formula, symmetry, system, theory, remark, surface energy γ [J m⁻²], experiment
GaCa, #63, "(100) slab, 3.9 Å thick film", GGA-PBE, doubtful: it includes the strain energy of another functional's geometry, 0.67, -
GeSi2N4, P21/m, "(010) surface, 5.9 Å film", GGA-PBEsol, -, 2.50, -
rock-salt calcium sulphide, -, "(001) slab, 8.5 Å thick film", PET-OMAD-S (machine-learned potential), -, 0.47, -
KHgSb, P63/mmc, "(11-20) surface, 4.8 Å film", GGA-PBE, -, 0.28, -
Pb5S3SeTe, #160, "(11-20) slab, 6.4 Å thick film", LDA, doubtful: it includes the strain energy of another functional's geometry, 0.56, -
GeSc2Te4, #119, "(100) slab, 8.7 Å thick film", PET-MAD-S 1.6 (machine-learned potential), -, 0.26, -
TiHfSi2, #11, "(010) slab, 5.5 Å thick film", GGA-PBE, doubtful: it includes the strain energy of another functional's geometry, 1.86, -
Na3As-type rubidium arsenide, #194, "(0001) slab, 16.3 Å thick film", GGA-PBE, -, 0.17, -
PbSi3C4, P3m1, "(11-20) surface, 6.5 Å film", PET-OMat-S (machine-learned potential), -, 1.06, -
ScLiS2, #187, "(11-20) slab, 8.7 Å thick film", GGA-PBE, doubtful: it includes the strain energy of another functional's geometry, 0.34, -
GaInP2, #156, "(11-20) slab, 8.1 Å thick film", PET-OMAD-S (machine-learned potential), -, 0.64, -
lithium-intercalated graphite (LiC6), -, "(10-10) slab, 11.2 Å thick film", GGA-PBEsol, -, 4.08, -
Hg2Na, #191, "(10-10) slab, 4.5 Å thick film", r²SCAN, doubtful: it includes the strain energy of another functional's geometry, 0.46, -
Zn2CaP2, #164, "(11-20) slab, 8.0 Å thick film", LAK, doubtful: it includes the strain energy of another functional's geometry, 0.84, -
δ′-Ti2N, I41/amd, "(001) surface, 11.0 Å film", PET-OMat-S (machine-learned potential), -, 1.84, -
BiLa2, #139, "(100) slab, 6.9 Å thick film", GGA-PBEsol, -, 0.91, -
titanium monoxide, #187, "(11-20) slab, 5.6 Å thick film", GGA-PBEsol, -, 2.38, -
fcc calcium, #225, "(110) slab, 11.7 Å thick film", MEAM (force field), -, 0.47, -
FeNiB2, Pmn21, "(100) surface, 7.7 Å film", r²SCAN, doubtful, 3.21, -
zinc-blende gallium(III) nitride, #216, "(110) slab, 9.7 Å thick film", LDA, doubtful: it includes the strain energy of another functional's geometry, 2.07, -
MgZnO2, P4/mmm, "(110) surface, 8.5 Å film", r2SCAN+D4, -, 1.10, -
silver sulphide, #63, "(010) slab, 7.4 Å thick film", PET-OMat-S (machine-learned potential), -, 0.11, -
Co2PAs, Pmn21, "(010) surface, 10.4 Å film", SevenNet-l3i5 (machine-learned potential), -, 1.43, -
In3Ga2PAs4, Imm2, "(100) surface, 4.2 Å film", GGA-PBE, -, 0.39, -
AlGaS3, #12, "(001) slab, 6.9 Å thick film", LDA, doubtful: it includes the strain energy of another functional's geometry, 0.86, -
AlInPAs, #160, "(11-20) slab, 4.0 Å thick film", LDA, -, 0.65, -
beta-Sn-type indium(III) antimonide, -, "(100) slab, 5.8 Å thick film", GGA-PBEsol, -, 0.28, -
SiO2, Cc, "(010) surface, 13.2 Å film", LDA, doubtful: it includes the strain energy of another functional's geometry, 1.92, "SiO2 (phase not stated): mean surface energy 0.2577 J/m² (powder, filler surface in air, sum of dispersion and polar components, gravimetric wetting measurement)"
TiNbRu2, Fm-3m, "(110) surface, 8.8 Å film", r²SCAN, doubtful: it includes the strain energy of another functional's geometry, 2.24, -
ZrO2, Pca21, "(100) surface, 10.5 Å film", PET-OMat-S (machine-learned potential), -, 1.11, "ZrO2 (amorphous): mean surface energy 0.5 J/m² (surface in air, drop solution calorimetry)"
C54-titanium disilicide, -, "(001) slab, 6.4 Å thick film", GGA-PBE, doubtful: it includes the strain energy of another functional's geometry, 1.89, -
Al3In2P5, #44, "(100) slab, 8.0 Å thick film", GGA-PBEsol, -, 0.84, -